Calculated properties

VCoGe in Pnma, -1.6% biaxial strain in the (001) plane by r2SCAN meta-GGA (remark: doubtful: the average over energy may be far from the value at the Fermi level itself, and can even change the other way) -> electronic DOS in a window of about ±0.4 eV centered on the Fermi energy 0.768 states/eV per atom
2H-CuAlO2 in P63/mmc, +2.4% uniaxial strain along [11-20] by QSGW -> computed Eg^dir 4.921 eV
Mg4La4Al3CdIn4 in P-43m by PET-OMat-S (machine-learned potential) (remark: without LO-TO splitting) -> highest Γ-point phonon frequency 200 1/cm
TaW2Al in Fm-3m by HSE06 hybrid DFT -> electronic DOS in a window of about ±0.2 eV centered on the Fermi energy 0.698 states/eV per atom, average vF 5.467 10⁵ m/s
Li2CaNb2O7 in #139 by DFT (PBEsol) -> formation energy per atom -2.76 eV/atom
ordered MgS0.25Se0.75 in #156 by PET-OMat-S (machine-learned potential) -> Hill-averaged shear modulus GH 15.77 GPa, isotropic Young's modulus in the Voigt–Reuss–Hill (VRH) scheme 42.56 GPa, elastic constant C11 70.68 GPa, elastic constant C12 40.04 GPa, elastic constant C13 33.76 GPa, elastic constant C33 69.17 GPa
BaSrPt in P4/nmm by DFT (PBEsol) -> lowest optical phonon frequency at Γ (imaginary shown as negative) 10.78 1/cm
Ta2IrAl3 in #194, P = 4 GPa by r2SCAN meta-GGA -> relative volume change -1.891 %